{"compound": "Co2Cu2Ni", "space_group": "C2/m", "method": "PBEsol", "alloy formation enthalpy from the I4/m parent compounds Co4Ni and Cu4Ni [meV per atom]": 96.52, "VRH Poisson's ratio": 0.312, "longitudinal acoustic velocity (polycrystalline average) [km/s]": 5.850, "polycrystalline transverse sound velocity [km/s]": 3.059, "Debye temperature (elastic) [K]": 461.4}